PBEsol on HSE06 geometries run on monoclinic zirconium(IV) oxide (space group P2_1/c), fluorine at the oxygen position complexed with gallium at the zirconium position (FO–GaZr), charge +1, spin 1/2, on the O site with 3 Zr at a mean 2.09 Å, about C1 symmetry, nucleus: Zr with 7 O at 2.04 to 2.33 Å, 2.33 Å from the atom with the most spin (remark: a lower, rearranged state exists; the isotropic part is numerically unsure by about 3 MHz; the isotropic part lacks core polarization) finished: isotropic hyperfine parameter a for zirconium-91 = 6.93 MHz